DFT results

With revPBE+D3, we obtain for cesium antimonide (Cs<sub>2</sub>Sb) (Pnma) a heat of formation of -0.4 eV per atom.

Calculations on CeIr2 (Fd-3m) with DFT (PBE) yield a heat of formation of -0.8 eV per atom.

Calculations on Tm2ZnS4 (Pnma) with MS2 yield a heat of formation of -1.8 eV per atom.

Measurements on S2Th (Pnma) find a formation enthalpy of -626.3 kJ/mol (298 K). With r2SCAN+D4, we obtain for PbCl2-type S<sub>2</sub>Th a heat of formation of -2.3 eV per atom.